low-cristobalite SiO2 (101) facet terminated by single silanols at 4.9/nm², Si atom (bonded to 2 Cl, and to O of the surface) of intact adsorbed SiCl2, adsorbate coverage of 0.61 per nm² by r2SCAN+rVV10 (remark: at best metastable, as a reacted form is lower) → min. Si-Cl bond distance 2.15 Å, length of the longest silicon–chlorine bond 2.17 Å, length of the Si-O bond to the substrate 1.99 Å, Δz above the uppermost heavy atom of the adsorbate-free surface 1.9 Å
surface-hydroxylated m-HfO2(-111) (2.3 OH_t and 2.3 OH_br per nm²), Si atom (in Cl5Si2; bonded to 3 Cl and Si) of the adsorbed product of the step O-H* + Si2Cl6 → O-Si(SiCl3)Cl2* + HCl (SiCl3 = trichlorosilyl), adsorbate coverage of 0.76 per nm² by r2SCAN+rVV10 (remark: the product may have lower forms) → min. Si-Cl bond distance 2.05 Å, length of the longest silicon–chlorine bond 2.06 Å, d(Si–Si) 2.35 Å, Δz above the uppermost heavy atom of the adsorbate-free surface 2.8 Å
Ir(111)-(2×2) with 0.25 ML of O in fcc sites, Si atom (bonded to 4 Cl) of intact adsorbed SiCl4, adsorbate coverage of 0.98 per nm² by r2SCAN+rVV10 (remark: at best metastable, as a reacted form is lower) → min. Si-Cl bond distance 2.01 Å, length of the longest silicon–chlorine bond 2.07 Å, Δz above the uppermost heavy atom of the adsorbate-free surface 2.8 Å
InGaZnO4 (amorphous, 6.9 surface OH per nm²), Si atom (in Cl4HOSi2; bonded to 3 Cl and Si) of the adsorbed product of the step O-Si(SiCl3)Cl2* + H2O → O-Si(SiCl3)Cl(OH)* + HCl (earlier: Si2Cl6 binds at O-H and loses Cl as HCl; SiCl3 = trichlorosilyl), adsorbate coverage of 0.86 per nm² by r2SCAN+rVV10 (remark: one small patch, and a learned potential made the glass; the surface is metastable, as it has a lower form; the product may have lower forms) → min. Si-Cl bond distance 2.04 Å, length of the longest silicon–chlorine bond 2.06 Å, d(Si–Si) 2.33 Å, Δz above the uppermost heavy atom of the adsorbate-free surface 2.1 Å